Computed values

H/Si(111) at 1 ML on top Si sites with 7.8 H atoms per nm² swapped for Br, one impact of a neutral 25 eV Ar atom, incident along the normal, aimed at a point 0.1 Å from the highest Si atom, on a line that passes 0.10 Å from Br 2.2 Å above the top and 0.10 Å from Si at the top, slab at 0 K, depths below the host's highest atom, negative above it / r2SCAN molecular dynamics (remark: one trajectory, not a mean) / slab kinetic energy at 48.1 fs: 16.60 eV / slab kinetic energy at 88.7 fs: 11.74 eV / slab kinetic energy at 465.4 fs: 2.44 eV